Q: What does transition-state theory on r2SCAN+rVV10 give for AlCl3 adsorbed on a full inhibitor layer of aniline (bound by aniline → C6H6N* + ½ H2; 2.7 per nm²) on clean W(110) (slab cell with a surface area of 1.48 nm²) (remark: not checked against measurements; with estimated vibrations)?
A: The Arrhenius activation energy of molecular desorption (250 °C) is 1.77 eV, the log10 of the prefactor of molecular desorption in s⁻¹ (250 °C) is 16.7, the log10 of the rate constant of molecular desorption in s⁻¹ (150 °C) is -4.5, the log10 of the rate constant of molecular desorption in s⁻¹ (250 °C) is -0.4 and the log10 of the rate constant of molecular desorption in s⁻¹ (350 °C) is 2.3.

Task: estimate the transition-state theory on HSE06-D3(BJ)//r2SCAN+rVV10 result for (benzene)(1,3-cyclohexadiene)ruthenium adsorbed on β-Si3N4(0001) with 6.0 × 10¹⁴ cm⁻² OH and 6.0 × 10¹⁴ cm⁻² NH (slab cell with a surface area of 1.50 nm²) (remark: not checked against measurements; the slab has a lower form).
Answer: Arrhenius activation energy of molecular desorption (250 °C) 0.67 eV, log10 of the rate constant of molecular desorption in s⁻¹ (150 °C) 10.1, log10 of the rate constant of molecular desorption in s⁻¹ (250 °C) 11.7 and log10 of the rate constant of molecular desorption in s⁻¹ (350 °C) 12.7

Task: estimate the transition-state theory on rev-vdW-DF2//r2SCAN+rVV10 result for bis(ethylcyclopentadienyl)ruthenium adsorbed on a full inhibitor layer of (dimethylamino)trimethylsilane (bound by SiMe3(NMe2) → SiC5H14N* + ½ H2; 2.2 per nm²) on clean Ru(10-10) (slab cell with a surface area of 0.92 nm²) (remark: not checked against measurements; its electronic state is in doubt; r2SCAN+rVV10's magnetism here may be an artefact; with estimated vibrations).
Answer: Arrhenius activation energy of molecular desorption (250 °C) 0.85 eV, log10 of the rate constant of molecular desorption in s⁻¹ (150 °C) 8.1, log10 of the rate constant of molecular desorption in s⁻¹ (250 °C) 10.0 and log10 of the rate constant of molecular desorption in s⁻¹ (350 °C) 11.3

Task: estimate the transition-state theory on r2SCAN+rVV10 result for (cyclopentadienyl)indium adsorbed on a full inhibitor layer of (dimethylamino)trimethylsilane (bound by SiMe3(NMe2) + H* → SiC3H9* + C2H7N; 2.5 per nm²), less one molecule per cell, on amorphous HfO2 with 6.7 OH/nm² (slab cell with a surface area of 1.19 nm²) (remark: not checked against measurements; one patch of a glass that a learned potential made; with estimated vibrations).
Answer: Arrhenius activation energy of molecular desorption (250 °C) 0.63 eV, log10 of the prefactor of molecular desorption in s⁻¹ (250 °C) 16.1, log10 of the rate constant of molecular desorption in s⁻¹ (150 °C) 8.6, log10 of the rate constant of molecular desorption in s⁻¹ (250 °C) 10.1 and log10 of the rate constant of molecular desorption in s⁻¹ (350 °C) 11.0

Task: estimate the transition-state theory on HSE06-D3(BJ)//r2SCAN+rVV10 result for bis(ethylcyclopentadienyl)ruthenium adsorbed on a full inhibitor layer of (dimethylamino)trimethylsilane (bound by SiMe3(NMe2) → SiMe3(NMe2)*; 0.9 per nm²) on amorphous Al2O3 with 7.2 F per nm² (1.11 nm² cell) (remark: not checked against measurements; crowded by its periodic images; one patch of a glass that a learned potential made; the slab has a lower form; with estimated vibrations).
Answer: Arrhenius activation energy of molecular desorption (250 °C) 1.06 eV, log10 of the rate constant of molecular desorption in s⁻¹ (150 °C) 5.6, log10 of the rate constant of molecular desorption in s⁻¹ (250 °C) 8.0 and log10 of the rate constant of molecular desorption in s⁻¹ (350 °C) 9.6

Task: estimate the transition-state theory on ωB97M-V//r2SCAN+rVV10 result for H2O adsorbed on a full inhibitor layer of butyltrihydroxysilane (bound by Si(nBu)(OH)3 + H* → SiC4H11O2* + H2O; 2.8 per nm²) on amorphous SiO2 with 4.1 OH per nm² (1.45 nm² cell) (remark: r2SCAN+rVV10 missed its lab check on layers' densities and losses; one patch of a glass that a learned potential made; the slab has a lower form).
Answer: Arrhenius activation energy of molecular desorption (250 °C) 0.69 eV, log10 of the rate constant of molecular desorption in s⁻¹ (150 °C) 7.8, log10 of the rate constant of molecular desorption in s⁻¹ (250 °C) 9.4, log10 of the rate constant of molecular desorption in s⁻¹ (350 °C) 10.4 and log10 of the rate constant of molecular desorption in s⁻¹ (450 °C) 11.2

Q: What does transition-state theory on r2SCAN+rVV10 give for MoCl5 adsorbed on a full inhibitor layer of acetic acid (bound by AcOH + OH* → C2H3O2* + H2O; 4.1 per nm²) on amorphous MoO3 with 4.1 OH/nm² (model of the native oxide on Mo) (slab cell with a surface area of 1.46 nm²) (remark: not checked against measurements; a structure isn't fully relaxed; one patch of a glass that a learned potential made; the reference layer relaxed to a lower form; with estimated vibrations)?
A: The Arrhenius activation energy of molecular desorption (400 °C) is 0.92 eV, the log10 of the prefactor of molecular desorption in s⁻¹ (400 °C) is 17.4, the log10 of the rate constant of molecular desorption in s⁻¹ (250 °C) is 8.4, the log10 of the rate constant of molecular desorption in s⁻¹ (400 °C) is 10.5 and the log10 of the rate constant of molecular desorption in s⁻¹ (550 °C) is 11.7.

Task: estimate the transition-state theory on rev-vdW-DF2//r2SCAN+rVV10 result for HfCl4 adsorbed on a full inhibitor layer of trimethoxy(propyl)silane (bound by Si(nPr)(OMe)3 → SiC6H15O3* + ½ H2; 1.4 per nm²) on bare Co(0001) (1.47 nm² cell) (remark: not checked against measurements; the inhibitors move aside, over an unknown barrier; with estimated vibrations).
Answer: Arrhenius activation energy of molecular desorption (250 °C) 2.03 eV, log10 of the rate constant of molecular desorption in s⁻¹ (150 °C) -7.9, log10 of the rate constant of molecular desorption in s⁻¹ (250 °C) -3.2 and log10 of the rate constant of molecular desorption in s⁻¹ (350 °C) -0.1

Q: What does transition-state theory on optB88-vdW//r2SCAN+rVV10 give for bis(2,4-dimethylpentadienyl)ruthenium adsorbed on clean Cu(111) (slab cell with a surface area of 1.48 nm²) (remark: not checked against measurements)?
A: The Arrhenius activation energy of molecular desorption (250 °C) is 0.95 eV, the log10 of the rate constant of molecular desorption in s⁻¹ (150 °C) is 5.8, the log10 of the rate constant of molecular desorption in s⁻¹ (250 °C) is 8.0, the log10 of the rate constant of molecular desorption in s⁻¹ (350 °C) is 9.5 and the log10 of the rate constant of molecular desorption in s⁻¹ (450 °C) is 10.5.

Task: estimate the transition-state theory on r2SCAN+rVV10 result for MoO2Cl2 adsorbed on a full inhibitor layer of (dimethylamino)trimethylsilane (bound by SiMe3(NMe2) → SiC5H14N* + ½ H2; 2.0 per nm²) on bare tetragonal W2N(001), β-Mo2N-type (slab cell with a surface area of 1.46 nm²) (remark: not checked against measurements; its electronic state is in doubt; the slab has a lower form; with estimated vibrations).
Answer: Arrhenius activation energy of molecular desorption (400 °C) 6.21 eV, log10 of the prefactor of molecular desorption in s⁻¹ (400 °C) 19.4, log10 of the rate constant of molecular desorption in s⁻¹ (250 °C) -40.5, log10 of the rate constant of molecular desorption in s⁻¹ (400 °C) -27.1 and log10 of the rate constant of molecular desorption in s⁻¹ (550 °C) -18.6

Task: estimate the transition-state theory on optB88-vdW//r2SCAN+rVV10 result for tricarbonyl(2,3-dimethylbutadiene)ruthenium adsorbed on NH-terminated TiN(111) (a full NH monolayer on the sites of the next N layer) (slab cell with a surface area of 0.93 nm²) (remark: not checked against measurements).
Answer: Arrhenius activation energy of molecular desorption (250 °C) 0.67 eV, log10 of the rate constant of molecular desorption in s⁻¹ (150 °C) 10.1, log10 of the rate constant of molecular desorption in s⁻¹ (250 °C) 11.7 and log10 of the rate constant of molecular desorption in s⁻¹ (350 °C) 12.7

Q: What does transition-state theory on rev-vdW-DF2//r2SCAN+rVV10 give for MoO2Br2 adsorbed on a full inhibitor layer of butanethiol (bound by BuSH → C4H9S* + ½ H2; 5.9 per nm²) on clean Mo(110) (slab cell with a surface area of 1.54 nm²) (remark: not checked against measurements; it binds more strongly between the inhibitors; rates may be too high at low temperature; the adsorbed precursor is ionized, so this holds only at about one per cell; with estimated vibrations)?
A: The Arrhenius activation energy of molecular desorption (400 °C) is 0.53 eV, the log10 of the rate constant of molecular desorption in s⁻¹ (250 °C) is 11.8 and the log10 of the rate constant of molecular desorption in s⁻¹ (400 °C) is 13.0.

Q: What does transition-state theory on r2SCAN+rVV10 give for HfCl4 adsorbed on a full inhibitor layer of 3-hexyne (bound by hexyne + H* → C6H11*; 2.7 per nm²), less one molecule per cell, on amorphous WO3 with 4.1 OH per nm² (a model of tungsten's native oxide) (1.46 nm² cell) (remark: not checked against measurements; one patch of a glass that a learned potential made; the adsorbed precursor has a lower state, perhaps behind a barrier; with estimated vibrations)?
A: The Arrhenius activation energy of molecular desorption (250 °C) is 0.95 eV, the log10 of the prefactor of molecular desorption in s⁻¹ (250 °C) is 16.6, the log10 of the rate constant of molecular desorption in s⁻¹ (150 °C) is 5.3, the log10 of the rate constant of molecular desorption in s⁻¹ (250 °C) is 7.4 and the log10 of the rate constant of molecular desorption in s⁻¹ (350 °C) is 8.9.